V₄Cr₅ (I4/mmm) / PET-OMat-S (machine-learned potential) (remark: without LO-TO splitting) / highest zone-center phonon 316 cm⁻¹
cesium tetrafluoroarsenite (C2) / PBEsol (remark: without LO-TO splitting) / highest zone-center phonon 604 cm⁻¹
Mg₄PdAu₂ (R3̄m) / PBEsol (remark: without LO-TO splitting) / highest zone-center phonon 281 cm⁻¹
RbCrSe₂ (R3̄m) / PET-OMat-S (machine-learned potential) (remark: without LO-TO splitting) / highest zone-center phonon 248 cm⁻¹